Simulation summary

| formula | space group | system | method | remark | result |
|---|---|---|---|---|---|
| the reaction Ru(MeCp)2* + O* → Ru(cyclo[C(CH2)CHCHCHCH])(MeCp)* + OH* on Ru(0001) | - | - | harmonic transition-state theory on RPBE//rev-vdW-DF2 | an adsorbate's ring lies on the surface, and has nearly left its metal | log10 k$_{b}$ (s⁻¹ per site, unit coverages) at 300 °C -3.3 |
| interstitially incorporated V in amorphous TaB$_{2}$ | - | relaxed from the largest voids, mean over sites | RPBE on r2SCAN geometries | not checked against measurements; a learned potential made the glass | solution energy with bulk vanadium as the reference state -0.69 eV |
| amorphous InGaZnO_x (In/Ga/Zn molar ratio 1/1/2) | - | O atom (bonded to 2 In and 1 Ga; 3.06 Å from the defect) at interstitial H (charge -1; as H on metal; nearest metals Zn at 1.7 Å, In at 2.0 Å, In at 2.8 Å, Zn at 3.1 Å and Ga at 3.4 Å) | r2SCAN | such values missed their lab check; a learned potential made the glass; usually not the lowest form at this charge | electric quadrupole coupling constant C_Q of the O-17 nucleus 5.15 MHz; electric field gradient asymmetry parameter 0.73 |
| reaction SiH3CH3* → CH3* + SiH3* on Ni-terminated δ-Ni2Si(100) (axes b < a < c) precovered with 5.7 Cl per nm² | - | 1.05 nm² cell | optB88-vdW//rev-vdW-DF2 | not checked against measurements | ΔE$_{rxn}$ (species adsorbed separately) 0.20 eV |
| reaction TiCpCl3* → Ti(cyclo[CCHCHCHCH])Cl3* + H* on Al-terminated γ-TiAl(110) precovered with 6.6 H per nm² | - | 1.37 nm² cell | optB88-vdW//rev-vdW-DF2 | the same calculation in rev-vdW-DF2 missed its lab check on clean surfaces' barriers; the layer has a lower arrangement that the search missed; counts from the reactant's rearranged layer; the top may be too high, as its layer is in a higher form than the reactant's; it binds differently on the clean surface | coverage-induced shift of the transition-state energy from its clean-surface value, both relative to the gas phase -0.71 eV |
| TiC | Fm$\bar{3}$m, no. 225 | phosphorus trapped by the titanium vacancy, P next to 4 C, host C displaced off the lattice sites | PBEsol on rescaled r2SCAN geometries | not checked against measurements; the lowest interstitial has a host atom off its site, which may take a high barrier to reach; in the undisturbed crystal it would dissolve less, bind to vacancies more strongly and perhaps move faster; the lone vacancy reconstructs, with host C displaced off the lattice sites | vacancy trapping energy of interstitial phosphorus neglecting zero-point energy (positive when trapping is favorable) 4.94 eV; trapping energy of interstitial phosphorus at the vacancy (positive if trapping is favourable, including r2SCAN zero-point energy) 4.93 eV |
| reaction CH$_{2}$CH$_{2}$I* + O* → CH$_{2}$ICH* + OH* on the W(110) surface | - | - | r2SCAN+rVV10//rev-vdW-DF2 | not checked against measurements | ΔE$_{rxn}$ (species adsorbed separately) 1.15 eV |
| SiH$_{2}$Cl$_{2}$ on OH/H-terminated GaN(10$\bar{1}$0), one OH per top Ga and one H per top N | - | coverage 1.01 per nm², reacted: split into SiOH3Cl (with OH from the surface, unbound) and Cl (on Ga), 1 Si-Cl bond opened | RPBE-D3//r2SCAN+rVV10 | not checked against measurements; other products may be lower | adsorption energy of the reacted state relative to the gas-phase molecule (negative if exothermic) -1.31 eV |